DFT results

LAK ΔSCF on r²SCAN geometries gives the nearest metal to an H on metal at interstitial H (charge -1) in amorphous Ga-Zn-O with Ga:Zn = 1:5 (remark: not checked against measurements; a learned potential made the glass; some sites include a lasting rearrangement of the glass; most sites probably have a lower form) a scatter (1σ) of the core-level Zn 2p binding-energy shift (over 7 sites where that is Zn) of 0.21 eV.
HSE06//r²SCAN+rVV10 predicts that the reaction H(g) → H(surface) on initially bare diamond(100), with symmetric dimers (2×1), after adsorbing 2.0 H per nm² (1.01 nm² cell) (remark: r2SCAN+rVV10 missed its lab check on metals; r2SCAN+rVV10's magnetism here may be an artefact) has a mean reaction energy (from zero up to this coverage) of -4.40 eV.
r²SCAN+rVV10 predicts that a free-standing (100) film of 6 cation layers cut from rutile (P42/mnm) TiO2 (2×2 cell, with 5 H2O taken up on each face per 54 Å² cell) (remark: not checked against measurements) has an effective coordination number in cation layer 1 (counted from the surface, mean of both faces) of 5.3, an effective coordination number in cation layer 2 (counted from the surface, mean of both faces) of 5.8 and an effective coordination number in cation layer 3 (counted from the surface, mean of both faces) of 5.9.
PBE0-D3(BJ)//ωB97X-D3(BJ) predicts that the gas-phase dissociative electron attachment e⁻ + SnMe3(dmp) → SnMe3 + dmp⁻ (dmp: 3-dimethylaminopropyl) (remark: not checked against measurements) has a thermochemical threshold energy at 0 K of 2.91 eV.
a mean-field microkinetic model on RPBE//rev-vdW-DF2 (worse than guessing on published processes) predicts that thermal ALD of RhAl on Al/Rh-terminated RhAl(110) from RhF6, then Al(C2H5)3 (doses: 10 Pa for 2 s then 100 Pa for 10 s, with 5 s purges) (remark: this model missed its lab check; saturation is unsure, as dense layers rebuild the surface; no growth of RhAl, with solid RhF3 favoured; that may be false, as this functional puts deposition too far uphill) has a net Al growth per cycle (400 °C) of 0.00 atoms/nm² and a net Rh growth per cycle (400 °C) of 0.00 atoms/nm².
HSE06 (relaxed in HSE06) predicts that H at an interstitial site in amorphous In-Ga-Zn oxide (In:Ga:Zn = 5:1:6 at. ratio) (realization no. 2 of the 162-atom cell, electron chemical potential at the CBM, atomic reference ½H2) (remark: a learned potential made the glass; not checked against measurements; includes a lasting rearrangement of the glass) has a formation energy at the most stable site (charge -1, as a hydroxyl beside two trapped electrons) of 0.10 eV.
PBE0-D3(BJ)//ωB97X-D3(BJ) gives the gas-phase dissociative ionization e⁻ + Ir(thd)(CO) → Ir(CO) + thd⁺ (rearranged) + 2 e⁻ (thd: 2,2,6,6-tetramethyl-3,5-heptanedionato) (remark: not checked against measurements) a thermochemical threshold energy at 0 K of 9.80 eV.
PBEsol predicts that Ba-doped SrHfO3 perovskite (2 Ba replacing Sr per 8 f.u.) (one stress-free SQS supercell, P21/m symmetry, apc ≤ bpc ≤ cpc) (remark: the same calculation in r2SCAN+rVV10 missed its lab check) has a soft-mode frequency along a of 122 cm-1, a soft-mode frequency along b of 117 cm-1, a soft-mode frequency along c of 199 cm-1, a soft-mode share of the ionic permittivity along a of 0.21, a soft-mode share of the ionic permittivity along b of 0.18 and a soft-mode share of the ionic permittivity along c of 0.31.
ωB97M-V//ωB97X-D3(BJ) gives the gas-phase electron-impact dissociative ionization e + ZnClI → ZnI⁺ + Cl + 2e (remark: not checked against measurements) a thermochemical threshold energy at 0 K of 12.62 eV.
r2SCAN gives an ordered alloy with Zn on 1 of 16 Si sites in Si [Fd-3m] (neutral Si15Zn cell of symmetry F-43m, in shear on (111) along [11-2], other stresses relaxed) a volume change (at 1.4% shear strain) of 0.0 %, a volume change (at 3.5% shear strain) of 0.0 %, a volume change (at 7% shear strain) of -0.1 %, a volume change (at 10.5% shear strain) of -0.3 %, a volume change (at 14% shear strain) of -0.6 % and a volume change (at 17.5% shear strain) of -1.0 %.
RPBE//rev-vdW-DF2 gives the reaction CCHCHCHCHC* → CCHCHCHCC* + H* on Ir(111) (remark: not checked against measurements) a reaction energy (each species adsorbed separately) of 0.12 eV.
HSE06 gives a complex of a missing O atom and a C-on-O substitution in monoclinic ZrO2 (charge +1, spin 1/2, on the O site with 4 Zr at a mean 2.21 Å and the O site with 3 Zr at a mean 2.09 Å, about C1 symmetry, nucleus: O with 3 Zr at 2.06 to 2.14 Å, 4.44 Å from the atom with the most spin) (remark: this charge is never the stable one) a net p spin on the atom (in its PAW sphere) of 0.013 electrons.
ωB97M-V//ωB97X-D3(BJ) predicts that the gas-phase dissociative electron attachment e⁻ + CuCp(SMe2) → CuCp⁻ + Me2S (remark: not checked against measurements; a structure keeps a stray imaginary mode) has a thermochemical threshold energy at 0 K of 0.82 eV.
transition-state theory on rev-vdW-DF2//r²SCAN+rVV10 predicts that the reaction N-H* + MoO2(acac)2 → N-MoO2(acac)* + Hacac (MoO2(acac)2 = bis(acetylacetonato)dioxomolybdenum) at a full inhibitor layer of acetic acid (bound by AcOH + NH2* → C2H3O2* + NH3; 4.3 per nm²), less one molecule per cell, on amorphous Si3N4 with 4.3 NH2 and 4.3 NH per nm² (1.16 nm² cell, gas at 10 Pa) (remark: not checked against measurements; crowded by its periodic images; its edge-sharing tetrahedra may be unusually reactive; one patch of a glass that a learned potential made; the slab has a lower form; with estimated vibrations) has a Arrhenius activation energy of the reaction from the adsorbed state (250 °C) of 1.43 eV and a log10 of the rate constant of the reaction from the adsorbed state in s⁻¹ (250 °C) of -3.1.
PBE0-D3(BJ)/SMD//B3LYP-D4 predicts that the aqueous reaction H2O2 + H16O2Si10 (SMILES O[Si]1(O)[SiH]2[SiH2][SiH]3[SiH2][SiH]([SiH2]2)[SiH2][SiH]1[SiH2]3) → H2O + H16O3Si10 (SMILES O[Si]1(O)O[SiH]2[SiH2][SiH]3[SiH2][SiH]([SiH2]2)[SiH2][SiH]1[SiH2]3) (1 M in pure H2O, no dissociation, no explicit solvent waters) (remark: checked against only a few measurements) has a Gibbs energy of reaction at 25 °C of -491.2 kJ/mol.
scalar-relativistic MP2 gives a pair of neutral Mn and Lu atoms in vacuum (zero of energy at infinitely separated atoms, lowest electronic state obtained) (remark: not checked against measurements) an interaction energy (1.1 Å apart) of 66.08 eV, an interaction energy (2 Å apart) of 0.313 eV and an interaction energy (2.2 Å apart) of 1.566 eV.